Simulation summary

formula & space group & case & method & remark & mean outward shift of the defect site's first shell of neighbours [Å] & largest shift of a host atom [Å] \\
\hline
YPt$_6$B$_2$ & P6/mmm & neutral $\mathrm{V_{B}}$, 54-site supercell & r²SCAN & - & -0.048 & 0.099 \\
TiTaNbCo$_9$ & Amm2 & neutral $\mathrm{V_{Co}}$ (next to 8 Co, 2 Nb and 2 Ta), 24-site supercell & r²SCAN & - & -0.025 & 0.178 \\
YZrN$_2$ & P4/mmm & neutral $\mathrm{V_{Y}}$, 32-site supercell & r²SCAN & - & 0.059 & 0.090 \\
CsGeBrI$_2$ & P1 & neutral $\mathrm{V_{Ge}}$, 30-site supercell & GGA-PBEsol & - & 0.139 & 0.478 \\
anti-ThCr2Si2-type La$_2$BiO$_2$ & - & neutral $\mathrm{V_{O}}$, 25-site supercell & r²SCAN & - & 0.259 & 0.270 \\
KCr5Se8 & C2/m & neutral Cr vacancy (site 2 of 3), 28-atom cell & r²SCAN & - & 0.092 & 0.363 \\
Cu$_2$Al$_5$ & R$\bar{3}$m & neutral $\mathrm{V_{Cu}}$, 49-site supercell & r²SCAN & - & -0.002 & 0.051 \\
LiRuBi$_2$O$_6$ & P2$_1$/c & neutral $\mathrm{V_{O}}$ (4-fold site), 40-site supercell & r²SCAN & not the ground state & 0.083 & 0.317 \\